r2SCAN+rVV10 run on Ru(0001)-(2×2) with 0.25 ML of O in hcp sites, C atom (bonded to 3 H and C; 4.5 Å above the adsorbate-free surface's top heavy atom) of intact adsorbed acetylacetone (enol), adsorption density 0.99 nm⁻² finished: C–H bond length = 1.09 Å, bond distance R(C–C) = 1.49 Å
r2SCAN+rVV10 run on SiO2 (amorphous, 4.1 surface F per nm²), C atom (bonded to H and 2 N) of intact adsorbed imidazole, adsorption density 0.69 nm⁻² (remark: one small patch, and a learned potential made the glass; the surface is metastable, as it has a lower form) finished: C–H bond length = 1.07 Å, C–N bond length = 1.33 Å, vertical distance above the highest heavy atom of the adsorbate-free surface = -2.1 Å